D0a TiCu3, uniaxially strained by -1% along [100] / r2SCAN meta-GGA / lattice constant a: 4.228 Å / lattice constant b: 5.406 Å / lattice constant c: 4.388 Å / density: 7.899 g/cm³ / mean distance to the nearest neighbour: 2.520 Å / shortest distance from Ti to its first shell of neighbours: 2.560 Å
PbHg2MgTe4 [No. 82] / DFT-LDA / elastic constant C13: 41.69 GPa / elastic constant C33: 50.45 GPa / elastic constant C44: 3.35 GPa / Poisson's ratio (Hill average): 0.451
LiMn3S4F2 [No. 164] / r2SCAN+rVV10 / lowest optical phonon at the zone centre (negative if imaginary): 31.45 cm⁻¹
MgCu2GeSe4 [I-42m], +3% uniaxial strain along [001], other dimensions held / GW (G0W0 from HSE06) / calculated band gap: 1.13 eV
strontium disilicide (SrSi2) [No. 186] / r2SCAN meta-GGA (remark: doubtful) / resistivity from phonons at 300 K (in the basal plane): 31.77 μΩ cm / resistivity from phonons at 300 K (along c): 29.80 μΩ cm / electron-phonon coupling constant λ: 0.126 / electrons' mean free path at 300 K: 24.71 nm
La2Co4SiGe3 [No. 38] / DFT (PBEsol) (remark: doubtful: it relaxed to a cell whose proportions differ from the given one's by over 8%) / bulk modulus: 125 GPa
Zn5Se2Te3 [No. 119] / DFT (PBEsol) (remark: doubtful) / mean electronic relative permittivity: 8.575 / long-wavelength refractive index (mean over directions): 2.928
Al4N3P [No. 156], pressure: 3 GPa / MACE-MPA-0 (machine-learned potential) / volume: 12.6 Å³ per atom
rocksalt thallium bromide / WC+SOC / calculated smallest direct gap: 1.959 eV [experiment: TlBr (CsCl structure, Pm-3m): smallest direct gap = 3.02 eV (4.2 K, X6+ to X6-)]
In2PSb [No. 156] / DFT-LDA / formation energy: -0.10 eV per atom
BaMgPtGe2 [No. 119] / r2SCAN+SOC / calculated band gap: 0.00 eV
AuAg2 [No. 12] / r2SCAN+D3(BJ)+SOC / calculated band gap: 0.00 eV